Computed values

## gas-phase reaction BMe2(OH) → BMe2 + OH
a collision-limit estimate on r²SCAN-D4//PBE0-D3(BJ) results
remark: not checked against measurements
log10 of an upper bound on the high-pressure rate constant in s⁻¹ (200 °C): -47.2
log10 of an upper bound on the high-pressure rate constant in s⁻¹ (300 °C): -35.6
log10 of an upper bound on the high-pressure rate constant in s⁻¹ (400 °C): -27.5

## tetragonal (P42/nmc) ZrO2 with La on 12.5% of the cation sites, Si on 6.25% of the cation sites and compensating vacancies on 3.12% of the O sites, stress-free, one quasi-random Zr26La4Si2O62 cell
HSE06 results
remark: not checked against measurements; the tetragonal cell is distorted, and is tetragonal only on average
calculated band gap (counting any defect levels): 5.38 eV

## the gas-phase dissociation BCl2(dmae) → BCl(dmae) + Cl, dmae: 2-dimethylaminoethoxo
ωB97M-V//ωB97X-D3(BJ) results
remark: not checked against measurements
bond dissociation energy at 0 K: 5.27 eV

## the reaction C2H5* → C2H4* + H* on Al/Ir-terminated IrAl(110)
rev-vdW-DF2 results
remark: not checked against measurements
reaction energy (each species adsorbed separately): -0.64 eV

## amorphous In-Ga-Zn-O (In:Ga:Zn = 2:1:1), Zn atom (bonded to 4 O; 2.68 Å from the defect) at an O vacancy (charge +2; the missing O was bonded to 1 In, 1 Ga and 2 Zn; nearest metals Zn at 1.9 Å, Ga at 2.0 Å, In at 2.0 Å, Zn at 2.7 Å and Zn at 3.7 Å)
LAK on r²SCAN geometries results
remark: such values missed their lab check; a learned potential made the glass; includes a lasting rearrangement of the glass; the sign means little, as η is near 1
quadrupole coupling C_Q of ⁶⁷Zn: 20.8 MHz

## amorphous In-Ga-Zn oxide (In:Ga:Zn = 1:1:2), O atom (neighbours Zn at 1.92 Å (which has 4 O), Zn at 1.96 Å (3 O), In at 2.17 Å (5 O), In at 2.29 Å (6 O); 3.41 Å from the defect) at an O vacancy holding one H (charge -1; as H on metal; the missing O was bonded to 1 In, 1 Ga and 2 Zn; nearest metals Zn at 1.9 Å, Zn at 1.9 Å, In at 2.5 Å, Ga at 2.9 Å and In at 3.4 Å)
HSE06 on r²SCAN geometries results
remark: such values missed their lab check; a learned potential made the glass; it may ionize in a larger cell; metals trap two of the electrons, and in HSE06 such forms are almost never as stable as charge +1; includes a lasting rearrangement of the glass
quadrupole coupling C_Q of ¹⁷O: 2.27 MHz
field-gradient asymmetry η: 0.24

## NiSi2 (Fm-3m), free-standing 0.93 nm thick (111) film, 9 atomic layers, both faces Si-terminated and cut 0.78 Å above the next Ni layer
RPBE on rescaled r²SCAN geometries results
remark: this method missed its lab check on elements' work functions
work function: 4.44 eV

## solid Nb(acac)(OEt)4, molecular crystal, space group P21/c, 4 formula units per primitive cell, hypothetical packing copied from the Ta analogue
r²SCAN-D4//rev-vdW-DF2 results
remark: the same calculation in rev-vdW-DF2 missed its lab check on differences between like compounds
static sublimation energy (no vibrations): 119.5 kJ/mol
sublimation enthalpy at 298 K (estimated as the static energy minus 2RT): 114.6 kJ/mol
D4 dispersion part of the static sublimation energy: 66.3 kJ/mol

## CH3CH2C(C)O* + O* -> CH3CHC(C)O* + OH* on Mo (321)
harmonic transition-state theory on RPBE//rev-vdW-DF2 results
log10 of the forward rate constant in s⁻¹ (200 °C, per site at unit coverages): -1.1
log10 of the forward rate constant in s⁻¹ (300 °C, per site at unit coverages): 1.4
log10 of the forward rate constant in s⁻¹ (400 °C, per site at unit coverages): 3.1
log10 of the backward rate constant in s⁻¹ (300 °C, per site at unit coverages): 7.5

## non-crystalline Si3N4 with 4.3 surface NH2 and 4.3 surface NH per square nanometer, tetrakis(dimethylamido)hafnium adsorbed on a full inhibitor layer of 1,2,4-triazole (bound by triazole + NH2* → C2H2N3* + NH3; 3.4 per nm²), 1.16 nm² cell
transition-state theory on optB88-vdW//r²SCAN+rVV10 results
remark: not checked against measurements; one patch of a glass that a learned potential made; the slab has a lower form; with estimated vibrations
Arrhenius activation energy of molecular desorption (250 °C): 1.29 eV
log10 of the rate constant of molecular desorption in s⁻¹ (150 °C): 8.2
log10 of the rate constant of molecular desorption in s⁻¹ (250 °C): 11.2

## free-standing (001) slab of polar orthorhombic (Pca21) Hf0.5Zr0.5O2 with 6 cation layers, polar axis c, Hf and Zr in alternate planes, with 2 × (OH⁻ added on the positive face and H⁺ added on the negative face) per 26 Å² cell, faces named by its polarization as cut
HSE06 on r²SCAN+rVV10 geometries results
remark: not checked against measurements; the film left that phase as it relaxed, and what it became depends on the search; sensitive to the arrangement of H; the k-mesh can miss a band edge
ionisation energy (polarization's positive face): 7.95 eV
ionisation energy (polarization's negative face): 7.95 eV
electron affinity (polarization's positive face): 2.40 eV
electron affinity (polarization's negative face): 2.40 eV
calculated band gap (counting any surface states): 5.55 eV

## isolated neutral Ag–I atom pair, lowest electronic state found, relative to the separate atoms
scalar-relativistic CCSD(T) results
remark: not checked against measurements; less sure, as one determinant describes the pair poorly
interaction energy (0.9 Å apart): 449.2 eV

## rhombohedral BaTiO3 (R3m), Fe on Ba's site
DD-RSH-CAM results
distance from the Fe atom to its nearest neighbour, O (charge -2): 2.05 Å
displacement of the Fe atom from the lattice site (charge -2): 1.15 Å

## the reaction CHCHCHCHC* + O* → CCHCHCHC* + OH* on Ir(211)
RPBE//rev-vdW-DF2 results
remark: the barrier may be far too high, as the path may not begin at the reactant's lowest pose
activation barrier from the separately adsorbed reactants: 1.54 eV

## reaction between adsorbed cyclopentadienyl and an adsorbed oxygen atom on ruthenium (10-11) giving cyclo[CCHCHCHCH] and OH (both adsorbed)
harmonic transition-state theory on rev-vdW-DF2 results
remark: this method missed its lab check on barriers
log10 of the forward rate constant in s⁻¹ (200 °C, per site at unit coverages): -1.7
log10 of the forward rate constant in s⁻¹ (300 °C, per site at unit coverages): 0.9
log10 of the forward rate constant in s⁻¹ (400 °C, per site at unit coverages): 2.8
log10 of the backward rate constant in s⁻¹ (300 °C, per site at unit coverages): 5.8

## NH3 on the (111) face of fluorinated bixbyite Y2O3 with 3.1 bridging F/nm², coverage 0.52 per nm², intact
HSE06-D3//r²SCAN+rVV10 results
remark: not checked against measurements
adsorption energy (negative if bound): -1.09 eV

## amorphous In-Ga-Zn-O (In:Ga:Zn = 1:3:2), O atom (bonded to 1 In and 2 Ga; 3.21 Å from the defect) at an O vacancy holding one H (charge -1; as H on metal; the missing O was bonded to 2 Ga and 1 Zn; nearest metals Zn at 1.9 Å, Ga at 2.0 Å, Ga at 2.7 Å, Ga at 3.2 Å and In at 3.4 Å)
LAK on r²SCAN geometries results
remark: such values missed their lab check; a learned potential made the glass; metals trap two of the electrons, and in HSE06 such forms are almost never as stable as charge +1
quadrupole coupling C_Q of ¹⁷O: 4.93 MHz

## gas-phase reaction HfCp(NMe2)3 + HF → HfF(NMe2)3 + CpH
transition-state theory on r²SCAN-D4//PBE0-D3(BJ) results
remark: not checked against measurements; the barrier from the reactants' complex may be much higher
log10 of the rate per molecule in s⁻¹ under 100 Pa of the co-reactant (200 °C): 0.9
log10 of the rate per molecule in s⁻¹ under 100 Pa of the co-reactant (300 °C): 1.2
log10 of the rate per molecule in s⁻¹ under 100 Pa of the co-reactant (400 °C): 1.4

## gaseous FeCpEt(CO)⁻, doublet, rearranged, anion of: carbonyl(cyclopentadienyl)(ethyl)iron
ωB97X-D3(BJ) results
Hirshfeld charge on the Fe atom: -0.01 e
Hirshfeld spin population on the Fe atom: 1.14

## a 3-atom Sb cluster on bare TiN(100), lowest form found, unreacted with the surface
r²SCAN+rVV10 results
remark: this method missed its lab check
binding energy per atom against isolated adatoms (positive if bound): 0.14 eV
energy to detach one atom as an isolated adatom: 0.71 eV
binding energy per atom against free atoms (positive if bound): 2.82 eV

## Fe-doped, O-deficient tetragonal HfO2 (P42/nmc) with Fe on 6.25% of cation sites and compensating vacancies on 1.56% of O sites, stress-free, one quasi-random Hf30Fe2O63 cell
r2SCAN results
remark: the same calculation in r2SCAN+rVV10 missed its lab check; the tetragonal cell is distorted, and is tetragonal only on average
energy relative to the polar Pca21 phase: 31.4 meV per formula unit

## amorphous Al2O3 with 7.2 OH per nm², reaction C3H9OSi* + H2 → C3H10OSi + H* at a full inhibitor layer of (diethylamino)trimethylsilane (bound by SiMe3(NEt2) + H* → SiC3H9* + C4H11N; 2.7 per nm²), 1.11 nm² cell, gas at 10 Pa
transition-state theory on r²SCAN+rVV10 results
remark: this method missed its lab check on layers' densities and losses; one patch of a glass that a learned potential made; the slab has a lower form
log10 of the rate constant of desorption of the gaseous product in s⁻¹ (250 °C): 7.3
log10 of the reaction probability per collision (250 °C): -19.4

## FSG dielectric (SiOF) with [F] = 7 at.% (Si36F8O68), reaction Si-O + H2 → Si-H + H-O of one molecule with one Si-O bond, at one 1.62 Å bond picked for a low transition state, with the attacked Si bonded to 1 F and 3 O, and the leaving O to 2 Si at an angle of 135° to the bond, with the molecule beside it, before it reacts
r²SCAN+rVV10 results
remark: the glass is a bond-switching model
Bader charge of the attacked Si: 3.27 e
Bader charge of the leaving O: -1.63 e
Bader charge of the molecule's attacking H: 0.01 e
Bader charge of the transferred H: 0.00 e

## addition MoO2Br2(g) + BCl3(g) → MoO(BCl2O)Br2Cl(g)
ωB97M-V//ωB97X-D3(BJ) results
Eckart tunneling factor at the highest transition state (100 °C): 1
Eckart tunneling factor at the highest transition state (200 °C): 1
Eckart tunneling factor at the highest transition state (300 °C): 1
Eckart tunneling factor at the highest transition state (400 °C): 1